r²SCAN gives Ga2AlPSb2 [P3m1] (+0.75% uniaxial strain along [1-100]) an average Poisson strain of -0.171 %.
r2SCAN+D3(BJ) predicts that rhombohedral molybdenum disulphide (uniaxially strained by +1% along [0001]) has an average Poisson strain of -0.042 %.
r²SCAN gives hexagonal barium bromide (uniaxially strained by -3% along [1-100]) an average Poisson strain of 1.186 %.
r²SCAN gives wurtzite aluminum arsenide (uniaxially strained by -3.6% along [0001]) an average Poisson strain of 0.717 %.
r²SCAN predicts that NiRu5 [P-6m2, #187] (uniaxially strained by +3.6% along [1-100]) has an average Poisson strain of -0.851 %.
HSE predicts that hafnium titanate [I41md, #109] (uniaxially strained by +2.4% along [001]) has an average Poisson strain of -0.786 %.
r²SCAN predicts that CuAlTe2 [R3m] (+3% uniaxial strain along [1-100]) has an average Poisson strain of -0.876 %.
r²SCAN predicts that Ge2NiPtTi2 [R3m, #160] (uniaxially strained by -2% along [0001]) has an average Poisson strain of 0.549 %.
r²SCAN gives MoPt4W [P4/mmm, #123] (uniaxially strained by +1.6% along [001]) an average Poisson strain of -0.479 %.
rVV10 gives GST124 [R3m, #160] (uniaxially strained by +1% along [11-20]) an average Poisson strain of -0.283 %.
r2SCAN+D3(BJ) predicts that PtSeTe [P-3m1, #164] (uniaxially strained by -1.5% along [1-100]) has an average Poisson strain of 0.679 %.
r²SCAN predicts that Hg2Mg4SeTe5 [P3m1, #156] (uniaxially strained by +1.6% along [11-20]) has an average Poisson strain of -0.558 %.
r²SCAN predicts that ScAlN2 [P3m1] (-2.25% uniaxial strain along [11-20]) has an average Poisson strain of 0.751 %.
r²SCAN predicts that C4NbSi2Ta [P3m1, #156] (uniaxially strained by -0.8% along [11-20]) has an average Poisson strain of 0.186 %.
r²SCAN predicts that Ga2Se6Zn3 [R3, #146] (uniaxially strained by +1% along [0001]) has an average Poisson strain of -0.204 %.
HSE predicts that 2H-barium nickelate [P63/mmc, #194] (uniaxially strained by -1% along [0001]) has an average Poisson strain of 0.146 %.
r²SCAN gives BaZnGa2Al [I-4m2] (+2% uniaxial strain along [001]) an average Poisson strain of -0.619 %.
r²SCAN predicts that Al3NP2 [P-4m2, #115] (uniaxially strained by +3% along [001]) has an average Poisson strain of -0.943 %.
r²SCAN gives L10 MnPd [P4/mmm] (-2.25% uniaxial strain along [110]) an average Poisson strain of 0.694 %.
r²SCAN predicts that AlGaN3Sc [I4mm, #107] (uniaxially strained by -0.8% along [001]) has an average Poisson strain of 0.261 %.
r²SCAN predicts that Br6CaIn2Pb [R3, #146] (uniaxially strained by -3% along [0001]) has an average Poisson strain of 0.896 %.
r²SCAN predicts that HgSe2Te2Zn3 [P3m1, #156] (uniaxially strained by +1.5% along [11-20]) has an average Poisson strain of -0.440 %.
r²SCAN gives AsIn3NSb [P3m1, #156] (uniaxially strained by +0.5% along [1-100]) an average Poisson strain of -0.183 %.
HSE predicts that Ag2MgSe4Si [I-42m, #121] (uniaxially strained by -1.5% along [001]) has an average Poisson strain of 0.591 %.